monoclinic PtNb$_2$S$_4$Se$_2$ (#12), -1.2% biaxial strain in the (010) plane; HSE06+D3(BJ); calculated band gap: 0.00 eV
hexagonal RbTe (#189), at 0.5 GPa; LC-ωPBE; calculated band gap: 6.01 eV
Cs2HfBr5I (I4mm), -2% biaxial strain in the (110) plane; DFT-HSE06; calculated band gap: 3.75 eV
cubic Cs$_2$PoI$_6$ (#225), +4.5% biaxial strain in the (110) plane, other dimensions held; DFT-PBEsol; calculated band gap: 1.47 eV
hexagonal Y$_8$Pd (#189), -2.4% biaxial strain in the (0001) plane, other dimensions held; DFT-PBEsol; calculated band gap: 0.00 eV
trigonal In$_4$Ga$_2$P$_5$As (#156), +4.5% uniaxial strain along [1-100]; evGW0@r²SCAN; calculated band gap: 0.69 eV
RbKCu2C4 (P-4m2), at 4 GPa; MGGAC; calculated band gap: 1.65 eV
tetragonal NaAu$_3$ZrTe$_4$ (#111), -3.6% biaxial strain in the (100) plane, other dimensions held; DD-r²SCANH; calculated band gap: 1.48 eV